formula & system & functional & remark & log10 of the net rate per site in s⁻¹ at 150 °C, ignoring competing reactions & log10 of the net rate per site in s⁻¹ at 250 °C, ignoring competing reactions & log10 of the net rate per site in s⁻¹ at 350 °C, ignoring competing reactions \\
\hline
amorphous HfO$_{2}$ with 6.7 OH/nm² & reaction [C6H6N]* + GaCl3 → Cl* + [C6H6N]GaCl2 at a full inhibitor layer of aniline (bound by aniline + OH* → C6H6N* + H2O; 4.2 per nm²), less one molecule per cell,, supercell area 1.19 nm², p$_{gas}$ = 10 Pa & transition-state theory on optB88-vdW//r2SCAN+rVV10 & not checked against measurements; from a constrained structure, not a true saddle; in the adsorbed product the ligand only bridges to the surface; one patch of a glass that a learned potential made; with estimated vibrations & 3.4 & 4.0 & 3.9 \\